amorphous multicomponent oxide with In, Ga and Zn cations in a mole ratio of 3:1:2, In atom (neighbours O at 2.14, 2.16, 2.18, 2.19, 2.27 and 2.28 Å; nearest metal Zn at 3.24 Å; 4.91 Å from the defect) at an O vacancy (charge +1; the missing O was bonded to 3 In; nearest metals In at 2.1 Å, In at 2.3 Å, In at 3.0 Å, Zn at 3.4 Å and Zn at 3.4 Å) by LAK on r2SCAN geometries (remark: not checked against measurements; a learned potential made the glass; it may ionize in a larger cell; the isotropic part lacks core polarization; this form is never the stable one in HSE06) → ¹¹⁵In isotropic hyperfine coupling constant 85.0 MHz, ¹¹⁵In hyperfine interaction along the principal axis of weakest coupling 83.0 MHz, intermediate-magnitude principal value of the ¹¹⁵In hyperfine tensor 83.0 MHz, largest-magnitude principal value of the ¹¹⁵In hyperfine tensor 88.0 MHz
amorphous multicomponent oxide with In, Ga and Zn cations in a mole ratio of 1:1:2, In atom (neighbours O at 2.08, 2.09, 2.15 and 2.17 Å; nearest metal Zn at 3.35 Å; 2.25 Å from the defect) at an O vacancy (charge +1; the missing O was bonded to 2 In and 2 Zn; nearest metals Zn at 1.7 Å, In at 2.3 Å, In at 2.8 Å, Zn at 3.1 Å and Ga at 3.1 Å) by LAK on r2SCAN geometries (remark: not checked against measurements; a learned potential made the glass; it may ionize in a larger cell; the isotropic part lacks core polarization; this form is never the stable one in HSE06) → ¹¹⁵In isotropic hyperfine coupling constant 103 MHz, ¹¹⁵In hyperfine interaction along the principal axis of weakest coupling 100 MHz, intermediate-magnitude principal value of the ¹¹⁵In hyperfine tensor 102 MHz, largest-magnitude principal value of the ¹¹⁵In hyperfine tensor 106 MHz
amorphous InGaZnO4 of low density (4.75 g/cm³), In atom (neighbours O at 2.09, 2.11, 2.14, 2.14 and 2.29 Å; nearest metal Ga at 3.08 Å; 3.02 Å from the defect) at an O vacancy (charge +1; the missing O was bonded to 1 Ga and 2 Zn; nearest metals Ga at 1.8 Å, Zn at 2.6 Å, Zn at 2.8 Å, In at 3.0 Å and Ga at 3.7 Å) by HSE06 on r2SCAN geometries (remark: not checked against measurements; a learned potential made the glass; this method's Ga and In couplings were 30 to 70% too small in two measured radicals; the isotropic part lacks core polarization; this form is never the stable one in HSE06) → ¹¹⁵In isotropic hyperfine coupling constant -16.5 MHz, ¹¹⁵In hyperfine interaction along the principal axis of weakest coupling -13.3 MHz, intermediate-magnitude principal value of the ¹¹⁵In hyperfine tensor -17.4 MHz, largest-magnitude principal value of the ¹¹⁵In hyperfine tensor -18.9 MHz
amorphous In-Ga oxide (In:Ga = 1:1), In atom (neighbours O at 2.13, 2.19, 2.22, 2.23, 2.23 and 2.29 Å; nearest metal Ga at 3.09 Å; 4.83 Å from the defect) at an O vacancy (charge +1; the missing O was bonded to 1 In and 2 Ga; nearest metals Ga at 1.7 Å, Ga at 1.7 Å, In at 2.6 Å, In at 3.6 Å and In at 3.9 Å) by LAK on r2SCAN geometries (remark: not checked against measurements; a learned potential made the glass; the isotropic part lacks core polarization; this form is never the stable one in HSE06) → ¹¹⁵In isotropic hyperfine coupling constant 52.2 MHz, ¹¹⁵In hyperfine interaction along the principal axis of weakest coupling 50.2 MHz, intermediate-magnitude principal value of the ¹¹⁵In hyperfine tensor 50.6 MHz, largest-magnitude principal value of the ¹¹⁵In hyperfine tensor 55.7 MHz
a-InGaO (In:Ga = 1:5), In atom (neighbours O at 2.06, 2.15, 2.18 and 2.24 Å; nearest metal Ga at 3.04 Å; 3.74 Å from the defect) with the most spin in its sphere at an O vacancy holding one H (charge 0; as H on metal; the missing O was bonded to 3 Ga; nearest metals Ga at 1.8 Å, Ga at 2.1 Å, Ga at 2.3 Å, Ga at 3.2 Å and Ga at 3.3 Å) by HSE06 on r2SCAN geometries (remark: not checked against measurements; a learned potential made the glass; it may ionize in a larger cell; this method's Ga and In couplings were 30 to 70% too small in two measured radicals; the isotropic part lacks core polarization; this form is never the stable one in HSE06) → ¹¹⁵In isotropic hyperfine coupling constant 3005 MHz, ¹¹⁵In hyperfine interaction along the principal axis of weakest coupling 2934 MHz, intermediate-magnitude principal value of the ¹¹⁵In hyperfine tensor 2944 MHz, largest-magnitude principal value of the ¹¹⁵In hyperfine tensor 3137 MHz
a-InGaO (In:Ga = 2:1), In atom (neighbours O at 2.16, 2.16, 2.20, 2.23, 2.27 and 2.27 Å; nearest metal In at 3.12 Å; 5.22 Å from the defect) at an O vacancy (charge +1; the missing O was bonded to 4 In; nearest metals In at 2.1 Å, In at 2.1 Å, In at 2.4 Å, In at 2.4 Å and Ga at 3.8 Å) by HSE06 on r2SCAN geometries (remark: not checked against measurements; a learned potential made the glass; it may ionize in a larger cell; this method's Ga and In couplings were 30 to 70% too small in two measured radicals; the isotropic part lacks core polarization) → ¹¹⁵In isotropic hyperfine coupling constant 54.1 MHz, ¹¹⁵In hyperfine interaction along the principal axis of weakest coupling 52.7 MHz, intermediate-magnitude principal value of the ¹¹⁵In hyperfine tensor 52.9 MHz, largest-magnitude principal value of the ¹¹⁵In hyperfine tensor 56.6 MHz
amorphous multicomponent oxide with In, Ga and Zn cations in a mole ratio of 1:1:4, In atom (neighbours O at 2.06, 2.14, 2.15, 2.16 and 2.36 Å; nearest metal Zn at 2.99 Å; 5.03 Å from the defect) at an O vacancy (charge +1; the missing O was bonded to 4 Zn; nearest metals Zn at 1.9 Å, Zn at 2.1 Å, Zn at 2.3 Å, Zn at 3.1 Å and In at 3.5 Å) by r²SCAN (remark: not checked against measurements; a learned potential made the glass; this method's Ga and In couplings were 30 to 70% too small in two measured radicals; the isotropic part lacks core polarization; this form is never the stable one in HSE06) → ¹¹⁵In isotropic hyperfine coupling constant 63.1 MHz, ¹¹⁵In hyperfine interaction along the principal axis of weakest coupling 61.8 MHz, intermediate-magnitude principal value of the ¹¹⁵In hyperfine tensor 62.1 MHz, largest-magnitude principal value of the ¹¹⁵In hyperfine tensor 65.2 MHz
amorphous multicomponent oxide with In, Ga and Zn cations in a mole ratio of 2:1:1, In atom (neighbours O at 2.10, 2.12, 2.15, 2.30 and 2.44 Å; nearest metal Ga at 3.16 Å; 4.57 Å from the defect) at an O vacancy (charge +1; the missing O was bonded to 1 In, 1 Ga and 1 Zn; nearest metals Ga at 1.7 Å, In at 1.9 Å, Zn at 2.0 Å, Ga at 3.2 Å and Zn at 3.5 Å) by LAK on r2SCAN geometries (remark: not checked against measurements; a learned potential made the glass; the isotropic part lacks core polarization; this form is never the stable one in HSE06) → ¹¹⁵In isotropic hyperfine coupling constant 130 MHz, ¹¹⁵In hyperfine interaction along the principal axis of weakest coupling 123 MHz, intermediate-magnitude principal value of the ¹¹⁵In hyperfine tensor 124 MHz, largest-magnitude principal value of the ¹¹⁵In hyperfine tensor 143 MHz